DFT results

Calculations on Ir₃Si₅ [P2₁/c] with r2SCAN yield a shear modulus G of 119 GPa and a modulus of elasticity in tension of 298 GPa.

With r2SCAN+rVV10, we obtain for the (10-10) surface of Zr2AlN [P63/mmc] a specific surface energy of 1.83 J m-2.

With r2SCAN+U, we obtain for Ni₇Bi₁₆CaO₄₈ [C2/m] a V/N of 12.8 Å³/atom.

Calculations on Cu2C3Se3 [P-1] with r2SCAN yield a bulk modulus B_0 of 46 GPa.

With r2SCAN+rVV10, we obtain for BaKPO₄ [Pnma] a shear modulus G of 34 GPa and a modulus of elasticity in tension of 87 GPa.

With r2SCAN, we obtain for a neutral Ag vacancy in Sn₂Ag₃Si₃P₆ [I-43m] a M_tot(with vacancy) − M_tot(pristine) of 0.00 Bohr magnetons.

With RPA, on RPBE's structures, we obtain for a Pt₃V(111) slab [Pm-3m] (sites: 1) an adsorption energy ΔE_ads of O at the random-phase approximation (RPA) level of -0.48 eV.

Calculations on an AgTlTe(012) slab [Pnma] with r2SCAN+rVV10 (remark: perhaps lowered by a distortion) yield a specific surface energy of 0.45 J m-2.

Calculations on ordered Mg₀.₇₅Zn₀.₂₅S [P-43m] with HSE06 yield a computed VBM–CBM gap of 4.15 eV.

With r2SCAN, we obtain for BiNi₂S [P-6m2] (remark: the magnetic order is undecided) a magnetic moment per atom of 0.11 μB/atom.

Calculations on Sn₄Fe [Cmme] with r2SCAN yield a bulk modulus B_0 of 59 GPa.

Calculations on a ScY₂S₃(10-13) slab [P-3m1] with PBEsol yield a work function Φ of 3.04 eV.

With r2SCAN, we obtain for Zr2GaN [P63/mmc] a V/N of 16.1 Å³/atom.

With r2SCAN+rVV10, we obtain for Sc₂GeS [R-3m] a bulk modulus B_0 of 88 GPa.

With an optimally tuned hybrid (PBE-based, with a spin-orbit correction), we obtain for Ga₂Ag₂SeS₃ [C2] an excess of the minimum direct energy gap over E_g as predicted by the optimally tuned hybrid of 0.00 eV.

With r2SCAN+rVV10, we obtain for a Ga₂Mg₂S₅(0001) slab [P-3m1] a valence band maximum below the vacuum level of 5.77 eV.

Calculations on Cr replacing B in chalcopyrite CuBSe₂ with the study of a defect (r2SCAN, against HSE06's band edges) yield an energy of formation of the defect with the Fermi energy at the gap centre, in the growth limit that favours it of 1.34 eV.

Calculations on TbIrSi [Pnma] with r2SCAN yield a bulk modulus B_0 of 151 GPa.

With r2SCAN, we obtain for BaPdIn6 [P4/mmm] a ρ of 7.28 g/cm³, a decomposition energy (negative if stable) of 12 meV per atom, a cohesive energy of 3.06 eV per atom and a D(E_F) of 0.30 per eV per atom.

With r2SCAN, we obtain for a Fe₄U₃Ge₄(121) slab [Immm] a work function Φ of 3.69 eV.

Calculations on BiYCaSrO₆ [P-1] with r2SCAN+rVV10 yield a ρ of 6.10 g/cm³, a decomposition energy (negative if stable) of 2 meV per atom and a cohesive energy of 5.54 eV per atom.

Calculations on WMg₃N₄ [Pmn2₁] with HSE06 yield a computed minimum direct band gap of 4.99 eV and a computed band gap including spin-orbit coupling of 4.84 eV.

With r2SCAN+rVV10, we obtain for In₂SbSe [I4₁/amd] a heat of formation of -0.37 eV per atom.

Calculations on Al₂BaO₄ [P2₁] (NM calculation) with r2SCAN yield a ρ of 4.07 g/cm³ and a cohesive energy of 6.27 eV per atom. As measured, Al2BaO4 (P63) has a density of 3.99 g/cm³.

With HSE06, we obtain for Cu₂GeTe₂S [Cc] a computed minimum direct band gap of 0.15 eV.

Calculations on In2Ga4O9 [P-1] with r2SCAN+rVV10 yield a ρ of 6.23 g/cm³, a decomposition energy (negative if stable) of 21 meV per atom and a cohesive energy of 4.92 eV per atom.

Calculations on CdCu₂GeTe₂S₂ [Fmm2] with r2SCAN+rVV10 yield a bulk modulus B_0 of 64 GPa.

Calculations on a Ti₄GeSb₂(110) slab [I4/mcm] with RPBE yield a ΔE_ads of undissociated NH₃ at the RPBE level of -0.60 eV.

With r2SCAN, we obtain for IrRuPr₂Si₂ [P-4m2] a V/N of 20.8 Å³/atom.

With r2SCAN, we obtain for Al₈Dy₃Tb [R3m] a ρ of 5.95 g/cm³, a decomposition energy (negative if stable) of 1 meV per atom and a D(E_F) of 0.67 per eV per atom.

With r2SCAN with spin-orbit coupling, we obtain for AlAcO₃ [Pm-3m] an electronic band gap E_g at the r²SCAN+SOC level of 4.59 eV.

Calculations on a Zn₂AuMg(112) slab [I4/mmm] with RPBE (remark: relaxed again to a volume 8% larger than its try's) yield a DFT-RPBE adsorption energy E_ads of C of 4.08 eV.